pristine (0001) facet of β-phase Si3N4, surface N atom (bonded to H and 2 Si; 0.3 Å below the adsorbate-free surface's top heavy atom; one of 2 alike) beside reacted SiH3(NiPr2) (split into C6H14NSi (on N and Si), H (on Si) and 2 × H (on N)), surface concentration Γ = 0.67 nm⁻² / PBEsol ΔSCF on r2SCAN+rVV10 geometries (remark: its lab check passed, but had no case like this; the surface is metastable, as it has a lower form; other products may be lower) / N 1s binding energy (referenced to the vacuum level of the adsorbate-free surface, calibrated to one measured line): 403.28 eV / N 1s core-level shift with respect to the substrate line: 0.47 eV
(2×1)-reconstructed Si0.5Ge0.5(100) with each dimer atom capped by a single H, N atom (in C6H18N3Ti; bonded to 2 C and Ti; one of 3 alike) of the adsorbed product of the step Si-H* + Ti(NMe2)4 → Si-Ti(NMe2)3* + HNMe2, surface concentration Γ = 0.82 nm⁻² / r2SCAN ΔSCF on r2SCAN+rVV10 geometries (remark: its lab check passed, but had no case like this; one random arrangement of the alloy; the product may have lower forms) / N 1s binding energy (referenced to the vacuum level of the adsorbate-free surface, calibrated to one measured line): 402.88 eV
bare (10-10) face of GaN, N atom (bonded to 2 C and Ti; one of 2 alike) of intact adsorbed Ti(NMe2)4, surface concentration Γ = 1.01 nm⁻² / HSE06 ΔSCF on r2SCAN+rVV10 geometries (remark: its lab check passed, but had no case like this; partly dissociated, with a bond stretched by over 18%) / N 1s binding energy (referenced to the vacuum level of the adsorbate-free surface, calibrated to one measured line): 403.20 eV / N 1s core-level shift with respect to the substrate line: 1.41 eV
TiN(111), with a full layer of NH in the places of the next N, surface N atom (bonded to 2 Ti; accepting an H bond from O; level with the adsorbate-free surface's top heavy atom) beside reacted O3 (split into HO2 (with H from the slab, on Ti) and O (on Ti)), coverage 1.08 per nm² / r2SCAN ΔSCF on r2SCAN+rVV10 geometries (remark: its lab check passed, but had no case like this; an idealized termination; other products may be lower) / EB(N 1s) (EF = 0, calibrated to one experimental line): 395.33 eV / N 1s core-level shift with respect to the substrate line: -1.89 eV / initial-state part of BE(N 1s) − BE(substrate N 1s): -1.96 eV / ΔBE_final(N 1s) vs. substrate peak: 0.07 eV